DFT results

[HISS+SOC] potassium gold chloride KAuCl₂ [C2/m], (100) face, film thickness 12.2 Å: computed direct band gap = 5.611 eV